Computed values

HSE12 run on FeSeS in P213 finished: theoretical minimum direct energy gap = 2.938 eV
rev-vdW-DF2 run on H₆KRhSr in No. 216, (110) surface plane, 10.8 Å slab finished: theoretical minimum direct energy gap = 2.759 eV
HSE run on Al₆AsSb₅ in No. 5 finished: theoretical minimum direct energy gap = 1.703 eV, hole conductivity effective mass (directional harmonic mean) = 0.205 m₀
HSE run on CdCl₂SSn in No. 63, 2D form, layer number N = 1 finished: theoretical minimum direct energy gap = 3.930 eV
HSE run on BiCuSr in No. 187, (11-20) surface plane, 13.6 Å slab (remark: doubtful) finished: theoretical minimum direct energy gap = 0.323 eV
HSE run on AlAsInP in No. 25, (010) surface plane, 10.2 Å slab finished: theoretical minimum direct energy gap = 2.005 eV
HSE run on Pb2Sn2SeTe3 in R-3m, (10-10) surface, 6.4 Å film finished: theoretical minimum direct energy gap = 0.532 eV
GW (G0W0@r2SCAN) run on chalcopyrite AlAs₂Ga, (110) surface plane, 6.0 Å slab finished: theoretical minimum direct energy gap = 1.588 eV